{"compound": "dissociation of adsorbed CH3CH2I into adsorbed CH2CH2I and H on Ru(0001) with 1.9 preadsorbed Cp ligands per nm²", "system": "supercell area of 1.59 nm²", "method": "RPBE//rev-vdW-DF2", "remark": "the saddle is mainly another motion than the bond's breaking; a reactant or product has no intact minimum; the clean surface's cell may differ in width; the clean surface's value is doubtful; further bonds break past the saddle", "coverage-induced shift of the transition-state energy from its clean-surface value, both relative to the gas phase [eV]": 0.41}
{"compound": "the reaction Ir(CH2CHCH2)3* → Ir(CH2CHCH2)2(CH2CCH2)* + H* on Ir(111) precovered with 5.0 CH3C per nm²", "system": "1.61 nm² cell", "method": "RPBE//rev-vdW-DF2", "remark": "the barrier may be too low, as DFT didn't follow the whole path; it binds differently on the clean surface; the clean surface's cell may differ in width", "coverage-induced shift of the transition-state energy from its clean-surface value, both relative to the gas phase [eV]": 1.53}